We ran r2SCAN on the N_P–V_P pair in cubic InP (space group F-43m) (net charge -1 e) and found that its Bader charge of P (one atom 3.5 Å from the defect's centre) is -0.83 e, its Bader charge of P (one atom 3.6 Å from the defect's centre) is -0.84 e, its Bader charge of In (one atom 4.1 Å from the defect's centre, the lower in value of 2 sorts there) is 0.58 e, its Bader charge of In (one atom 4.1 Å from the defect's centre, the higher in value of 2 sorts there) is 0.97 e, its Bader charge of In (one atom 4.5 Å from the defect's centre) is 0.81 e and its Bader charge of P (one atom 4.6 Å from the defect's centre) is -0.84 e.